DFT results

| Compound | Symmetry | System | observed | Theory | Remark | Surface energy [J/m²] |
|---|---|---|---|---|---|---|
| CaPd2As2 | I4/mmm | (100) surface, 6.4 Å film | - | GGA-PBEsol | - | 0.94 |
| (001) orthorhombic W2MoSi6 surface | Fmmm | 6.8 Å thick film | - | GGA-PBE | doubtful: it includes the strain energy of another functional's geometry | 2.27 |
| FeCoPt2 | Pmmm | (110) surface, 4.4 Å film | - | GGA-PBEsol | doubtful: it includes the strain energy of another functional's geometry | 2.05 |
| (010) monoclinic ordered In0.8Al0.2Sb surface | Cm | 9.1 Å thick film | - | SevenNet-l3i5 (machine-learned potential) | - | 0.31 |
| CdHgSeTe | P3m1 | (11-20) surface, 8.8 Å film | - | PET-OMat-S (machine-learned potential) | - | 0.11 |
| (110) body-centered cubic Au surface | - | 9.2 Å thick film | Au (Fm-3m): mean surface energy = 1.41 J/m² (near melting point) | WC | doubtful: it includes the strain energy of another functional's geometry | 1.00 |
| (110) rock-salt PbS surface | - | 14.6 Å thick film | - | LDA | doubtful: it includes the strain energy of another functional's geometry | 0.60 |
| (110) tetragonal PdNiSi2 surface | P4mm | 9.1 Å thick film | - | GGA-PBEsol | - | 1.01 |
| (110) monoclinic NbSb2 surface | C2/m | 10.0 Å thick film | - | GGA-PBEsol | - | 1.27 |
| (100) monoclinic MoReNi4 surface | C2/m | 7.6 Å thick film | - | PET-OMat-S (machine-learned potential) | - | 2.42 |
| (010) monoclinic Ga2AlAs2Sb surface | Cm | 6.3 Å thick film | - | PBEsol+D3 | doubtful: it includes the strain energy of another functional's geometry | 0.87 |
| (100) orthorhombic TiMo surface | Cmmm | 6.3 Å thick film | - | GGA-PBE | - | 2.51 |
| TaNbAsP | Imm2 | (010) surface, 6.8 Å film | - | GGA-PBE | - | 2.39 |
| (010) monoclinic TaNbO5 surface | P21/m | 5.7 Å thick film | - | GGA-PBE | doubtful: it includes the strain energy of another functional's geometry | 0.63 |
| (100) monoclinic PtPdSi surface | C2/m | 9.8 Å thick film | - | optB88-vdW | doubtful: it includes the strain energy of another functional's geometry | 1.41 |
| RuPt | P-6m2 | (11-20) surface, 6.9 Å film | - | PET-OMat-S (machine-learned potential) | - | 2.32 |
| (001) monoclinic Cd2P3Cl surface | C2/c | 3.8 Å thick film | - | SevenNet-l3i5+D3(BJ) (machine-learned potential) | doubtful | 0.52 |
| Ga2AlPAs2 | Imm2 | (010) surface, 17.8 Å film | - | r²SCAN | doubtful: it includes the strain energy of another functional's geometry | 0.71 |
| (11-20) rhombohedral ZrSiC2 surface | R3m | 6.6 Å thick film | - | PBE+rVV10L | doubtful: it includes the strain energy of another functional's geometry | 1.55 |
| (110) cubic GaP surface | - | 17.3 Å thick film | surface energy = 1.5 J/m² (single crystal, (110) face, indentation bend fracture) | rSCAN | doubtful: it includes the strain energy of another functional's geometry | 0.91 |
| CoRhAl4 | R-3m | (11-20) surface, 6.1 Å film | - | GGA-PBE | - | 1.43 |
| MoN | P63/mmc | (10-10) surface, 7.4 Å film | - | r2SCAN+rVV10 | doubtful: it includes the strain energy of another functional's geometry | 2.63 |
| (001) fcc Sr surface | - | 15.0 Å thick film | - | r2SCAN+D3(BJ) | doubtful: it includes the strain energy of another functional's geometry | 0.40 |
| (111) L12 PdAu3 surface | - | 9.5 Å thick film | - | GGA-PBE | doubtful: the reference from which the result counts may be unsound | 0.87 |